We ran r2SCAN meta-GGA on Ag2ZnSiS4 in Pc and found that its lattice thermal conductivity along a at 300 K by the Boltzmann equation in r2SCAN is 0.65 W/(m K), its lattice thermal conductivity along b at 300 K by the Boltzmann equation in r2SCAN is 0.59 W/(m K), its lattice thermal conductivity along c at 300 K by the Boltzmann equation in r2SCAN is 0.62 W/(m K), its free path beyond which half of the heat is carried at 300 K by the Boltzmann equation in r2SCAN is 19.0 nm, its mean lattice thermal conductivity with one isotope of each element at 300 K by the Boltzmann equation in r2SCAN is 0.62 W/(m K) and its share of the heat-carrying phonons' scattering that is by four-phonon collisions at 300 K by the Boltzmann equation in r2SCAN is 25.1 %.
When BaMn2P2 in I4/mmm is calculated with r2SCAN meta-GGA (remark: without scattering by spins), the lattice thermal conductivity along a at 300 K by the Boltzmann equation in r2SCAN is 6.81 W/(m K), the lattice thermal conductivity along b at 300 K by the Boltzmann equation in r2SCAN is 6.81 W/(m K), the lattice thermal conductivity along c at 300 K by the Boltzmann equation in r2SCAN is 3.47 W/(m K), the mean lattice thermal conductivity with one isotope of each element at 300 K by the Boltzmann equation in r2SCAN is 5.73 W/(m K) and the lattice thermal conductivity in its best direction at 300 K by the Boltzmann equation in r2SCAN is 6.81 W/(m K).
When tetragonal BeCdPb₂As₄ in I-42m is calculated with r2SCAN+rVV10 (remark: without scattering by electrons; metallic, and in good metals electrons carry most of the heat; the lattice part leaves out scattering by electrons, so may be too high), the lattice thermal conductivity along a at 300 K by the Boltzmann equation in r2SCAN is 10.07 W/(m K), the lattice thermal conductivity along b at 300 K by the Boltzmann equation in r2SCAN is 10.07 W/(m K), the lattice thermal conductivity along c at 300 K by the Boltzmann equation in r2SCAN is 8.79 W/(m K), the mean lattice thermal conductivity with one isotope of each element at 300 K by the Boltzmann equation in r2SCAN is 9.73 W/(m K) and the lattice thermal conductivity in its best direction at 300 K by the Boltzmann equation in r2SCAN is 10.07 W/(m K).
When NaSb3O4Br2 in Amm2 is calculated with r2SCAN+rVV10, the lattice thermal conductivity along a at 300 K by the Boltzmann equation in r2SCAN is 3.47 W/(m K), the lattice thermal conductivity along b at 300 K by the Boltzmann equation in r2SCAN is 3.59 W/(m K), the lattice thermal conductivity along c at 300 K by the Boltzmann equation in r2SCAN is 1.32 W/(m K), the free path beyond which half of the heat is carried at 300 K by the Boltzmann equation in r2SCAN is 18.0 nm, the mean lattice thermal conductivity with one isotope of each element at 300 K by the Boltzmann equation in r2SCAN is 2.80 W/(m K) and the share of the heat-carrying phonons' scattering that is by four-phonon collisions at 300 K by the Boltzmann equation in r2SCAN is 9.9 %.